r²SCAN gives a single-layer SnS sheet with the SnS-type lattice (armchair lattice constant changed by -2%, zigzag unchanged, internal coordinates relaxed from a polar input structure) (remark: not checked against measurements) a lattice parameter in the armchair direction of 4.395 Å, an in-plane lattice constant along zigzag of 3.946 Å, a thickness t between the top and bottom planes of atoms of 2.96 Å, a metal off-centring along the armchair axis of 0.462 Å, an in-plane 2D polarization of 364 pC/m and an effective charge per metal atom averaged over the polar displacement of 4.3 e.
r2SCAN+rVV10 predicts that an SnS-type monolayer of SnSe (relaxed from a polar start) (remark: not checked against measurements) has a lattice parameter in the armchair direction of 4.481 Å, an in-plane lattice constant along zigzag of 4.176 Å, a thickness t between the top and bottom planes of atoms of 2.92 Å, a metal off-centring along the armchair axis of 0.364 Å, an in-plane 2D polarization of 306 pC/m and an effective charge per metal atom averaged over the polar displacement of 4.9 e.
LDA gives ML GeSe (structure type: SnS) (biaxial strain of +1%, optimized from a polar starting geometry) (remark: not checked against measurements) a lattice parameter in the armchair direction of 4.066 Å, an in-plane lattice constant along zigzag of 3.952 Å, a thickness t between the top and bottom planes of atoms of 2.60 Å, a metal off-centring along the armchair axis of 0.266 Å, an in-plane 2D polarization of 300 pC/m and an effective charge per metal atom averaged over the polar displacement of 5.6 e.